clean (111) surface of bixbyite Sc2O3, reaction Sc(CF3COO)* + CF3COOH(g) → Sc(CF3COO)2* + H* (on O) at a top Sc atom (originally bonded to 5 O), 1.67 nm² cell | ωB97M-V//r²SCAN+rVV10 (remark: not checked against measurements; a state may be metastable) | reaction energy of the ligand's uptake -1.55 eV
a shorted capacitor of polar (Pca21) Hf0.5Zr0.5O2 (001) between Si-ended CoSi2(001) electrodes, 8 cation planes thick, ordered alloy, fluorite-type CoSi2 strained to fit the film, abrupt single-domain model, polarization counted from cubic fluorite, with 1/2 O added and 1/2 H added for each outermost cation at its top interface, polarized away from the top interface | r²SCAN+rVV10 (remark: not checked against measurements) | bulk value of the average out-of-plane cation–anion polar shift 0.29 Å
intermediate of the gas-phase reaction Ru(C2H5)Cp(CO)2 + C6H5OH → Ru(OC6H5)Cp(CO)2 + C2H6, singlet, in which the incoming O or N is bound to a CO's carbon; second reactant: a molecular model of a phenolic hydroxyl; surface modeled: an oxidised carbon mask, or a resist | ωB97X-D3(BJ) | r(H–C) for the bond made in the reaction 1.13 Å | bond order (Mayer) of the H–C bond formed on going from reactants to products 0.80
hydrolytic cleavage of the germanium–silicon bond of the SiGe model compound Ge(SiH3)(OH)2-SiH3 by H2O in an aqueous medium, 6 further explicit waters, in pure water, direct path with no adduct | ωB97M-V/SMD//B3LYP-D4 (remark: this method missed its lab check; the change with temperature is unreliable; ωB97M-V's barriers for Ge and SiGe are far above those from measured etch rates) | Gibbs energy of activation at 80 °C taken as the largest increase from the reactants or any preceding minimum 162.6 kJ/mol | log10 of the per-bond transition state theory rate in s⁻¹ at 80 °C in pure H2O -11.2 | Gibbs energy of activation at 160 °C taken as the largest increase from the reactants or any preceding minimum 178.9 kJ/mol | log10 of the per-bond transition state theory rate in s⁻¹ at 160 °C in pure H2O -8.6
ZrO2:Ti (Pca2₁, Ti on 12.5% of cation sites), (111) film at +2% biaxial strain, one quasi-random Zr28Ti4O64 cell, uniform polarization reversal with oxygen crossing the cation planes, through Pbcm | r²SCAN+rVV10 (remark: this method missed its lab check; the polar phase is strongly distorted; real films switch at far lower fields) | intrinsic coercive field for forward switching, from the steepest slope of the energy path 11.8 MV/cm | intrinsic coercive field from the maximum slope of the switching path, backward 12.4 MV/cm
hydrolytic cleavage of the germanium–oxygen bond of the GeO2 model compound Ge(OH)3-OGe(OH)3 by H2O in an aqueous medium, 1 further explicit water, in pure water, associative path | PBE0-D3(BJ)/SMD//B3LYP-D4 (remark: this method missed its lab check) | Gibbs energy of activation at 25 °C taken as the largest increase from the reactants or any preceding minimum 68.4 kJ/mol | log10 of the per-bond transition state theory rate in s⁻¹ at 25 °C in pure H2O 0.8
SnF4(001) surface, reaction Sn* + 4 F* + 4 HBr(g) → Sn vacancy + SnBr4(g) + 4 HF(g) at a top Sn atom (originally bonded to 6 F), 1.65 nm² cell | r²SCAN+rVV10 (remark: this method missed its lab check on which materials etch) | overall reaction energy, normalized per atom removed 2.40 eV
clean diamond C(100)(2×1), symmetric-dimer reconstruction, surface C atom (bonded to 3 C, and to Cl of the adsorbate; 0.1 Å above the adsorbate-free surface's top heavy atom) beside reacted SiCl4 (split into Cl3Si (on C) and Cl (on C)), coverage 0.99 per nm² | r²SCAN ΔSCF on r²SCAN+rVV10 geometries (remark: its lab check passed, but had no case like this; other products may be lower) | C 1s core-level binding energy (CLBE, from the surface's pre-adsorption vacuum level, aligned to one measured peak) 291.96 eV | ΔEB(C 1s) relative to the substrate line 1.01 eV | C 1s initial-state shift vs. the substrate line 1.17 eV | final-state contribution to the C 1s core-level shift relative to the substrate peak -0.16 eV
amorphous In2O3 (a-In2O3), In atom (bonded to 6 O; 3.95 Å from the defect) at an O vacancy holding two H (charge 0; as two H on metals; the missing O was bonded to 4 In; nearest metals In at 2.1 Å, In at 2.2 Å, In at 2.4 Å, In at 2.9 Å and In at 3.9 Å) | r2SCAN (remark: not checked against measurements; a learned potential made the glass; with the core hole its sign may differ) | initial-state In 1s binding energy relative to the average for indium in the defect-free film -0.41 eV | ΔEB(In 1s, initial state) with respect to the same site in the defect-free cell 0.16 eV
α-cristobalite SiO2(101) with 4.9 single silanols per nm², reaction O-Si(OEt)3* + N2H4 → O-Si(OEt)2(NHNH2)* + EtOH (co-reactant's ligand exchange; following O-H* + Si(OEt)4 → O-Si(OEt)3* + EtOH; the grafted Si is bonded to one O of the surface), 1.63 nm² cell | r²SCAN+rVV10 (remark: this method missed its lab check on barriers; a higher saddle may lie on the way) | reaction barrier with respect to the adsorbed initial state 1.33 eV | energy of the transition state with respect to the infinitely separated reactants 0.41 eV | reverse barrier from the adsorbed products 0.50 eV | effective activation barrier E_eff (maximum height of any state above any preceding state, desorption included) 1.49 eV
Ru(10-10) at zero adsorbate coverage, etch step HF(g) → F (on 1 Ru) + H (on 3 Ru) (HF breaking its H-F bond), 0.92 nm² cell | r²SCAN+rVV10 (remark: r2SCAN+rVV10's magnetism here may be an artefact) | q_Bader(F, reacting atom) at the TS -0.67 e | q_Bader(H, reacting atom) at the TS 0.25 e
amorphous Al2O3 capped with amorphous ZrO2, Al atom (bonded to 4 O at 1.76 to 1.82 Å; 2.7 Å from the defect's centre; 3.1 Å into the amorphous Al2O3 from the interface) at an O vacancy (charge +2; 4.2 Å into the amorphous Al2O3 from the interface) in a stack | r²SCAN ΔSCF on HSE06 geometries (remark: atoms' shifts narrowly missed their lab check; one small model of the interface; includes a wider rearrangement of the stack; the frozen core made Al's shifts 12% off in test molecules) | Al 2p binding energy shift with respect to the same atom without the defect 0.56 eV